According to DD-PBE0 on HSE06 geometries, N on O's site next to Sc on Hf's site in monoclinic HfO2 (space group P21/c) (charge -1, spin 1/2, on the O site with 4 Hf at a mean 2.20 Å, about C1 symmetry, nucleus: O with 2 Hf at 2.04 to 2.10 Å and 1 Sc at 2.07 Å, 2.63 Å from the atom with the most spin, mean of 2 alike) (remark: this charge is never the stable one; the sign means little, as η is near 1) has a ¹⁷O NQCC of -0.93 MHz.